{"compound": "pristine β-Si3N4(0001)", "system": "surface Si atom (bonded to 3 N, and to C of the adsorbate; 0.2 Å below the adsorbate-free surface's top heavy atom) beside intact adsorbed hexafluorobutadiene, coverage 0.67 per nm²", "method": "PBEsol ΔSCF on r2SCAN+rVV10 geometries", "remark": "its lab check passed, but had no case like this; the surface is metastable, as it has a lower form; at best metastable, as a reacted form is lower", "Si 2p3/2 binding energy (referenced to the vacuum level of the adsorbate-free surface, calibrated to one measured line) [eV]": 106.22, "ΔEB(Si 2p3/2) relative to the substrate line [eV]": -0.51}
{"compound": "bare Si0.5Ge0.5(100), with buckled dimers (p(2×2))", "system": "surface Si atom (bonded to 3 Ge, and to Ru of the adsorbate; 0.4 Å below the adsorbate-free surface's top heavy atom) beside intact adsorbed RuCp2, coverage 0.82 per nm²", "method": "HSE06 ΔSCF on r2SCAN+rVV10 geometries", "remark": "its lab check passed, but had no case like this; one random arrangement of the alloy; partly dissociated, with a bond stretched by over 18%", "Si 2p3/2 binding energy (referenced to the vacuum level of the adsorbate-free surface, calibrated to one measured line) [eV]": 104.17, "ΔEB(Si 2p3/2) relative to the substrate line [eV]": -0.06}
{"compound": "clean monoclinic HfO2(001) surface", "system": "Si atom (in C6H16NSi; bonded to 2 H and N, and to O of the surface) of reacted SiH3(NiPr2) (split into C6H16NSi (on Hf and O) and H (on Hf)), coverage 0.95 per nm²", "method": "r2SCAN ΔSCF on r2SCAN+rVV10 geometries", "remark": "its lab check passed, but had no case like this; the surface is metastable, as it has a lower form; other products may be lower", "Si 2p3/2 binding energy (referenced to the vacuum level of the adsorbate-free surface, calibrated to one measured line) [eV]": 107.17}
{"compound": "amorphous SiO2 with 4.1 OH per nm²", "system": "Si atom (in CH4Si; bonded to H and C, and to 2 O of the surface) of the adsorbed product of the step O-H* + O-SiH2Me* → (O)2SiHMe* + H2 (earlier: SiH3Me binds at O-H and loses H as H2), coverage 0.69 per nm²", "method": "r2SCAN ΔSCF on r2SCAN+rVV10 geometries", "remark": "its lab check passed, but had no case like this; one small patch, and a learned potential made the glass; the surface is metastable, as it has a lower form; the product may have lower forms", "Si 2p3/2 binding energy (referenced to the vacuum level of the adsorbate-free surface, calibrated to one measured line) [eV]": 107.92, "ΔEB(Si 2p3/2) relative to the substrate line [eV]": -0.94, "initial-state contribution to the substrate-referenced silicon 2p3/2 binding-energy shift [eV]": -0.97, "screening component of the substrate-referenced silicon 2p3/2 binding-energy shift [eV]": 0.03}